Task: estimate the SevenNet-l3i5 (machine-learned potential) result for neutral antisite P on the Ga sublattice (site 2 of 2) in ordered Ga₀.₇₅Al₀.₂₅P (P4̄m2) (32-atom cell, μi = μi(pure element)).
Answer: E_form 1.9 eV

Q: What does r2SCAN give for Cu₃AsSe₄ (Fmm2)?
A: The lattice parameter a is 7.869 angstrom, the cell parameter along the b axis is 7.870 angstrom, the cell length c is 11.07 angstrom, the mass per unit volume is 5.635 g/cm³, the average nearest-neighbor distance is 2.393 angstrom and the mean nearest-neighbour (NN) distance of arsenic for a coordination number of 4 is 2.455 angstrom.
Experiment gives Cu3AsSe4 (I-42m) a density of 5.61 g/cm³.

Task: estimate the PBE result for a thin film exposing the (110) face of ruthenium aluminide (ca. 12 Å thick, outermost aluminum exchanged for zirconium).
Answer: workfunction 4.3 eV

Task: estimate the r2SCAN result for MgZnO2 (P3m1).
Answer: volume per atom 12 Å3/atom

Q: What does PBE give for BaSrZr2O6 (I-42m)?
A: The computed maximum gap around the Fermi energy is 3.462 eV and the computed HOMO-LUMO gap is 3.462 eV.

Q: What does PBE+D3(BJ) give for an As-for-S substitution in VMoS₂Te₂ (P6̄m2) (doped with 25% arsenic)?
A: The lattice parameter a is 3.329 angstrom, the cell length c is 12.43 angstrom, the average distance from the dopant site to its 3 nearest neighbors is 2.545 angstrom and the volumetric strain based on volume per atom is 1.102 %.

Task: estimate the LDA result for L11 NiCu.
Answer: Fermi-surface average of vF 3.660 10⁵ m/s

Task: estimate the LDA result for a 2D sheet of HfTaSe₄ (P2/m) (2L).
Answer: workfunction 5.0 eV

Task: estimate the PBE result for a neutral vacant N site (site 2 of 2) in Ti₄CN₃ (P4/mmm) (32-atom cell, μi = μi(pure element)) (remark: doubtful: it includes the strain energy of another functional's geometry).
Answer: E_form 2.6 eV

Task: estimate the PBEsol result for ordered Ge₀.₅SiSn₀.₅C (P3m1).
Answer: volume per atom 15 Å3/atom

Q: What does PBEsol give for a (110) film of Pd (about 8 Å thick, with Cu for the outermost Pd)?
A: The N(E) within ~0.2 eV of EF is 1.427 states/eV per atom.

Task: estimate the PBE+D3(BJ) result for a 2D sheet of TiSn₂S₆ (C2/m) (2L).
Answer: conduction band minimum below the vacuum level 5.9 eV

Task: estimate the HSE06@PBE result for 4H-ZnS (P63mc).
Answer: computed maximum gap around the Fermi energy 3.639 eV and computed HOMO-LUMO gap 3.639 eV
Experiment gives ZnS (P63mc) a band gap of 3.85 eV (4H).

Q: What does PBE give for ordered Mg₀.₇₅Zn₀.₂₅Sn₀.₅Ge₀.₅N₂ (P1)?
A: The average electron effective mass is 0.17 m0.

Task: estimate the PBEsol result for a 2D sheet of InBiPBr (in-plane strain εxx = εyy = +2%).
Answer: lattice parameter a 4.083 angstrom and thickness between the outermost atoms 4.790 angstrom

Task: estimate the PBE+D3(BJ) result for a 2D sheet of 4H-tin disulfide (2L).
Answer: cleavage energy 0.3 J m⁻²

Task: estimate the AM05 result for Sn substituting for Sb (3-fold site) in a sheet of Sb2S3 (1 in 12).
Answer: workfunction 5.5 eV

Task: estimate the HSE06@PBE result for monoclinic InGaO₃.
Answer: computed band gap 3.4 eV
Experiment gives InGaO3 (C2/m) a band gap of 3.3 eV (β-Ga2O3 type, approximate).

Q: What does PBEsol give for the (111) surface of fluorite-type PtSn2 (Fm-3m) (7.4 Å film)?
A: The surface energy per unit area is 0.6 J m⁻².

Task: estimate the LDA result for a 2D sheet of WSeTe (R3m) (1-layer-thick film) (remark: doubtful).
Answer: conduction band minimum below the vacuum level 3.3 eV

Task: estimate the LDA result for a sheet of ZnCd3Se4 (I-42m) (5 layers).
Answer: average electron effective mass 0.13 m0

Task: estimate the r2SCAN result for LiAgBi₂O₆ (R3) (remark: doubtful: the cell and its end members may not have kept one structure).
Answer: mixing energy relative to AgBiO₃ and LiBiO₃ in the R3̄ structure 11.79 meV atom⁻¹

Q: What does PBEsol give for anticotunnite sodium sulfide?
A: The lattice parameter a is 7.060 angstrom, the cell parameter along the b axis is 4.270 angstrom and the cell length c is 8.325 angstrom.

Task: estimate the HSE06@PBE result for the (100) surface of In2SeS (Pmn21) (6.1 Å film).
Answer: computed Eg (direct) 1.366 eV